thermal ALD of Ir on Ir(111) from IrCl(CO)3, then O3, then H2, doses: 10 Pa for 2 s then 100 Pa for 10 s then 100 Pa for 10 s, with 5 s purges / a mean-field microkinetic model on RPBE//rev-vdW-DF2 (worse than guessing on published processes) (remark: this model missed its lab check; the model has no sink for the precursor's carbon, so any that stays limits growth; no growth of Ir; that may be false, as this functional puts deposition too far uphill) / net Ir growth per cycle (100 °C) 0.00 atoms/nm²
OH-terminated β-Ga2O3(010) with 5.8 terminal OH/nm² plus 5.8 bridging OH/nm², reaction O-H* + O-Ga(NMe2)2* → (O)2Ga(NMe2)* + HNMe2 (later ligand exchange; following O-H* + Ga(NMe2)3 → O-Ga(NMe2)2* + HNMe2; the grafted Ga is bonded to one O and one OH of the surface), 1.37 nm² surface cell / rev-vdW-DF2//r2SCAN+rVV10 (remark: not checked against measurements) / reaction energy (to the separated products, at the best site found) 0.82 eV
(111) face of bare platinum, ordered monolayer of the thiol C11H25NS (R-SH → RS* + ½ H2, R = 11-aminoundecyl) / rev-vdW-DF2 (remark: this kind of calculation missed its lab check) / packing density with the lowest energy per molecule (out of 3.75, 4.28 and 5) 3.75 molecules/nm²
H2PO4⁻-mediated Al–O bond scission in the Al2O3 model cluster Al(OH)2(H2O)-OAl(OH)2(H2O) in water, 3 extra explicit H2O, [etchant] = 1 M, incoming ligand coordinates to the metal first / B3LYP-D4/C-PCM (remark: this method missed its lab check; the metal has fewer neighbors than in many solids, so may react far more easily than its film; the metal may hold too few waters; ωB97M-V's barriers on metals are below measured ones; forms with a further bridge, which can be much lower, were left out) / Gibbs energy rise at 25 °C (between the two points that set ωB97M-V's barrier) 19.7 kJ/mol
gas-phase dissociation NbF5(NMe3)⁻ → NbF4(NMe3) + F⁻ / ωB97M-V//ωB97X-D3(BJ) (remark: not checked against measurements) / dissociation energy at 0 K 3.43 eV
corundum (Al2O3), Ru_i, charge -1, spin 1/2, about C1 symmetry, nucleus: O with 3 Al at 1.86 to 2.01 Å and 1 Ru at 2.01 Å, 2.01 Å from the atom with the most spin / hybrid DFT (HSE06) (remark: this charge is never the stable one) / isotropic ¹⁷O hyperfine coupling a -3.34 MHz / axial ¹⁷O hyperfine coupling b (A∥ = a + 2b) -5.91 MHz / net spin on the atom (in its Voronoi cell) 0.028 electrons / net p spin on the atom (in its PAW sphere) 0.010 electrons
the aqueous equilibrium [Zr(OH)2(H2O)6]²⁺ + C7H6O3 ⇌ [Zr(C7H4O3)(H2O)6]²⁺ + 2 H2O, ligand, in any protonation state: salicylate / ωB97M-V/C-PCM//B3LYP-D4 with no outer waters (remark: not checked against measurements, and ωB97M-V/SMD's mean absolute error on binding constants is 9.3 log units) / log10 of the equilibrium constant at 25 °C 1.0
a-Ga-Zn-O (cation ratio Ga:Zn = 1:2), O atom (bonded to 3 Ga; 3.62 Å from the defect) at an O vacancy (charge +2; the missing O was bonded to 1 Ga and 2 Zn; nearest metals Zn at 2.0 Å, Ga at 2.0 Å, Zn at 2.2 Å, Ga at 3.2 Å and Zn at 3.2 Å) / DFT (r2SCAN) (remark: not checked against measurements; a learned potential made the glass; includes a lasting rearrangement of the glass; without the cell's charged background, about 0.2 eV higher per unit of positive charge; with the core hole its sign may differ) / initial-state O 1s binding-energy shift (relative to its element's mean in the defect-free film) 0.79 eV / initial-state O 1s binding-energy shift (relative to the same atom without the defect) 0.44 eV
a-Sc2O3, one Ne atom, diffusion bottleneck in a single cell, its center 2.14 Å from the closest atom of the guest-free glass, closest contact d(Ne–Sc) = 2.31 Å / transition-state theory on r2SCAN+rVV10 (remark: not checked against measurements; a learned potential made the glass; bonds of the glass change; the gas only turns or shifts at the saddle; uncertain by an order of magnitude or more; a real film may be far more permeable) / log10 of the permeability in mol/(m s Pa) (that cell's, dilute gas, 25 °C) -58.1 / log10 of the permeability in mol/(m s Pa) (that cell's, dilute gas, 200 °C) -41.8 / log10 of the permeability in mol/(m s Pa) (that cell's, dilute gas, 400 °C) -33.5
silicon-assisted abstraction MoOCl4* + Si* → MoOCl3* + SiCl* on Mo(321) precovered with 5.4 Si per nm², surface cell area 1.11 nm² / r2SCAN+rVV10//rev-vdW-DF2 (remark: the same calculation in rev-vdW-DF2 missed its lab check on clean surfaces' barriers; it may split as it lands; a lower minimum lies just before the saddle; only an estimate, as no saddle converged) / activation barrier from the separately adsorbed reactants 0.04 eV
cubic Cu in Fm-3m, cubic, random substitution of copper by sulfur, 2.9 defects per 100 lattice sites / DFT (PBEsol) / density of states at the Fermi level 0.30 states/(eV atom)
cubic PtAl2 in Fm-3m, cubic, one B atom captured by the Pt monovacancy, B with 8 Al neighbors, incl. vacancy formation, μ_B from α-B, μ_Pt from elemental Pt / DFT (r2SCAN) (remark: not checked against measurements) / solution energy (without zero-point energy) 2.73 eV